r2SCAN+rVV10 gives Re_3 cluster on the clean m-HfO2(-111) surface (remark: this method missed its lab check; reactions weren't searched for, so a lower one may exist) an energy difference E(surface bonds broken) − E(lowest intact form) of -0.29 eV.
RPBE//rev-vdW-DF2 gives the reaction Mo(CO)6* → Mo(CO)5* + CO* on Mo(321) precovered with 10.8 H per nm² (1.67 nm² cell) (remark: the saddle has no imaginary mode on a rigid slab) a saddle-point energy with respect to the gaseous reactant of -0.39 eV.
r2SCAN meta-GGA gives cubic BN (F-43m) with O/(O+N) = 3.12% (2.7×10²¹ cm⁻³) (periodic array of neutral dopants, at the undoped r2SCAN lattice, no spin-orbit coupling) (remark: the same calculation in HSE06 missed its lab check; the mass is rough, as the band is strongly mixed) an optical effective mass of the conduction electrons of 0.463 mₑ and an unscreened plasma frequency of 2.81 eV.
HSE06-D3(BJ)//r2SCAN+rVV10 gives the etch reaction CuCl(s) + Hdmae(g) → Cu(dmae)(g) + HCl(g) (dmae = 2-dimethylaminoethoxide) of periodic bulk crystal of CuCl in F-43m (remark: only r2SCAN+rVV10 has a lab check's verdict) an energy of the overall reaction per atom removed of 3.56 eV.
HSE06-D3(BJ)//r2SCAN+rVV10 gives the reaction Al(CH3COO)2* + F* + CH3COOH(g) → Al(CH3COO)3* + HF(g) at a top Al atom (originally bonded to 3 F and 3 O) on fluorinated α-Al2O3(0001), with 10.2 F per nm² (in a rebuilt form of the surface, 1.37 nm² cell) (remark: not checked against measurements; the surface has many rebuilt forms, and lower ones may exist) a reaction energy of the ligand's uptake of 0.13 eV.
RPBE at r2SCAN's lattice gives Mg incorporated on the Ga sublattice neighboring Ge incorporated on the Ga sublattice in GaN (charge 0, C1 symmetry) an interatomic distance d_Mg–N from the defect Mg, averaged over 4 adjacent N atoms of 2.029 angstrom.
harmonic transition-state theory on optB88-vdW//rev-vdW-DF2 gives the reaction Hf(CH3O)(MeCp)2(NH3)* → Hf(CH3O)(MeCp)2* + NH3* on Hf/N-terminated HfN(100) (remark: the same calculation in rev-vdW-DF2 missed its lab check on barriers) a 200 °C forward rate constant, log10(k/s⁻¹) of 1.0, a 300 °C forward rate constant, log10(k/s⁻¹) of 3.0, a 400 °C forward rate constant, log10(k/s⁻¹) of 4.5 and a log10 of the reverse rate constant in s⁻¹ at 300 °C, per site at unit coverages of -2.7.
r2SCAN + one-dimensional multiphonon theory with HSE06 coupling gives Pt at a substitutional site neighboring As at a substitutional site in Si (net spin 1 μB at charge 0 and 2 μB at charge -1) (remark: the spin is unsure; one charge would lose its carrier to a band; such values missed their lab check badly, and real capture can be far faster) a direct multiphonon-emission cross section for conduction-band electron capture at room temperature, q = 0 of 1.2e-16 cm².
HSE06 on r2SCAN geometries gives a Ga atom (bonded to 4 O; 2.63 Å from the defect) at an O vacancy with one H 3.0 Å away (charge -1; as H on metal; the missing O was bonded to 3 Ga; the metals nearest to the vacant site are Ga at 1.5 Å, Ga at 1.8 Å, Ga at 2.3 Å, Ga at 3.2 Å and Ga at 3.5 Å) in amorphous Ga2O3 (a-Ga2O3) (remark: such values missed their lab check; a learned potential made the glass; metals trap two of the electrons) a ⁷¹Ga NMR quadrupolar coupling parameter C_Q of -18.5 MHz.
DFT-LDA gives CaTiO3 perovskite (1 Zn_Ti + 1 O vacancy per 8 f.u.) (lowest arrangement found, stress-free, space group P1, pseudocubic axes a ≤ b ≤ c) (remark: the same calculation in PBEsol on the r2SCAN+rVV10 structure missed its lab check) a high-frequency dielectric constant along a of 5.85, an ε^∞_bb of 5.74 and an ε∞ (E ∥ c) of 5.88.
r2SCAN meta-GGA gives a Ta interstitial in NbSi2 in P6_222, no. 180 (remark: not checked against measurements; it pushes an atom of Nb off its site) a heat of solution of Ta from bulk tantalum of 4.62 eV.
optB88-vdW//rev-vdW-DF2 gives (CH3)2NNH2* dissociation to N(CH3)2* + NH2* on Rh(111) with 1.9 acac/nm² preadsorbed (1.57 nm² cell, acac: acetylacetonate) (remark: the same calculation in rev-vdW-DF2 missed its lab check on clean surfaces' barriers; the clean surface's cell may differ in width) a ΔEa,app (covered − clean), with gas-phase reference states of 0.09 eV.
r2SCAN ΔSCF on HSE06 geometries gives an added O atom (bonded to 1 H at 0.97 Å and 1 Si at 1.60 Å with an angle of 120°; 4.8 Å into the amorphous SiO2 from the interface) at a Si dangling bond (backed by three O) with added OH (charge 0; 4.5 Å into the amorphous SiO2 from the interface) in a stack of SiO2-on-silicon system with (110) substrate orientation (remark: atoms' shifts narrowly missed their lab check; one small model of the interface) a ΔBE(O 1s) vs. the interior mean of defect-free amorphous SiO2 of -0.38 eV.
r2SCAN meta-GGA predicts that an ordered substitutional alloy with Rh occupying 1/16 of the Cu sites in Cu in Fm-3m, no. 225 (neutral Cu15Rh cell of symmetry Im-3m) has a mean a-axis lattice parameter in terms of the host cell of 3.592 angstrom.
r2SCAN meta-GGA gives an Y vacancy neighboring N incorporated on the O sublattice in C-type Y2O3 (charge +4, C1 symmetry, local vibrational mode: the highest of 6, mainly a stretch of O-N) a mode kinetic energy fraction on the defect N of 0.71, a fraction of the mode's kinetic energy on one O atom 1.24 Å from the defect N atom of 0.23, a fraction of the mode's kinetic energy on one O atom 1.26 Å from the defect N atom of 0.05 and a displacement angle θ relative to ⟨100⟩ (defect N) of 16 degrees.
TASK gives H_i near the interface of In0.5Ga0.5P grown pseudomorphically on GaAs(001) (4.2 Å into the GaAs from interface 1, bonded to 1 As + 1 Ga at charge +1, bonded to 1 Ga at charge -1) (remark: one site in one model; its depth differs with its charge; the same calculation in HSE06 missed its lab check) a defect effective U parameter centered on charge state 0 of -0.83 eV.
DD-r2SCAN predicts that an O self-interstitial in MgO (net spin 0 μB at charge 0 and 1 μB at charge -1) (remark: a lower electronic state was found; one charge is never the lowest (negative U); other motions may carry the capture; from an extrapolated curve; such barriers missed their lab check, and real ones can be far lower) has a Marcus activation energy for hole capture by the defect in charge state -1 of 0.34 eV.
r2SCAN+rVV10 predicts that the ligand transfer F* + BCl3 → Cl* + BFCl2, which hands Cl to a top Al atom (originally bonded to 5 F; already with 1 Cl in place of as many F) on 5-fold site of α-AlF3(01-12) (1.92 nm² cell) (remark: not checked against measurements; other bonds change too) has a reactant adsorption energy before reaction (negative means binding) of -0.85 eV.
r2SCAN meta-GGA predicts that Ge migration by the vacancy mechanism in VN in P-6m2 (on N's site, paired with a vacancy of N, rich limits set by the pure elements or spontaneous vacancies, ignoring other compounds) (remark: this method missed its lab check; a structure wasn't relaxed in its final electronic state; diffusion in real samples may be far faster) has an activation energy for diffusion including vacancy formation in the vanadium-rich limit of 4.32 eV and an activation energy for diffusion including vacancy formation in the nitrogen-rich limit of 7.03 eV.
r2SCAN meta-GGA gives a S-on-Zn antisite defect in zinc blende ZnS (charge +2, Cs symmetry, local vibrational mode: the highest of 3 found about its light atoms, mainly a stretch of S-S) (remark: the structure may be metastable in r2SCAN; the ground state's spin is unsure; the defect has a further local mode, which wasn't calculated) an isotopic shift of the harmonic frequency on replacing the defect's ³²S with ³⁴S of -7.7 1/cm and an isotope shift of the harmonic wavenumber (³⁴S in place of ³²S at an S 1.98 Å from the defect's S) of -7.8 cm-1.
rev-vdW-DF2 gives Ti(N(CH3)2)2Cl2 adsorbed on Al-terminated γ-TiAl(110) precovered with 7.3 Cl per nm² (1.37 nm² cell) (remark: this method missed its lab check on clean surfaces; the surface itself rearranges; the layer rearranges into a lower form than its reference; the layer has a lower arrangement that the search missed; the search may have missed a lower arrangement of the layer; may include a further rebuilding of the surface; the layer is metastable) a chemisorption or physisorption energy (negative if bound) of -0.88 eV.
HSE06 hybrid DFT gives interstitial H near the interface of orthorhombic HfO2(100) on amorphous SiO2 (3.5 Å into the orthorhombic HfO2 from interface 1, bonded to 1 O at charge +1, bonded to 3 Hf at charge -1) (remark: one site in one model; a metastable level; the H stays a proton, with its electrons on the stack's own atoms; this method missed its lab check; includes rebonding) an optical charge transition level from 0 to -1 with respect to the VBM of orthorhombic-phase HfO2, positive upward of 6.00 eV, a structural relaxation energy after vertical charging, q = 0 to q = -1 of 3.55 eV, an optical charge transition level from -1 to 0 with respect to the VBM of orthorhombic-phase HfO2, positive upward of 0.78 eV, a structural relaxation energy after vertical charging, q = -1 to q = 0 of 1.67 eV and a mass-weighted structural difference between the equilibrium geometries in charge states 0 and -1 of 5.2 amu^½ Å.
G0W0@ωB97X-D3(BJ)//ωB97X-D3(BJ) predicts that gaseous Pd(allyl)F (name: (allyl)fluoropalladium) (remark: not checked against measurements) has an ionization energy of occupied level 13, counted from the highest, degenerate levels grouped of 17.8 eV, an ionization energy of occupied level 14, counted from the highest, degenerate levels grouped of 20.0 eV, an ionization energy of occupied level 15, counted from the highest, degenerate levels grouped of 23.1 eV, an ionization energy of occupied level 16, counted from the highest, degenerate levels grouped of 26.7 eV and an ionization energy of occupied level 17, counted from the highest, degenerate levels grouped of 32.3 eV.
HSE06 hybrid DFT gives N on O's site with added H near the interface of amorphous Al2O3 on amorphous InGaZnO4 (2.7 Å into the amorphous Al2O3 from interface 1) (remark: one site in one model; a metastable level; the passivant doesn't stay bonded at the defect; includes a wider rearrangement of the stack; an unsure charge correction; its depth differs with its charge; this method missed its lab check) a (+5/+4) charge transition level above the VBM of amorphous InGaZnO4 of 2.55 eV and a (+4/+3) charge transition level above the VBM of amorphous InGaZnO4 of 1.97 eV.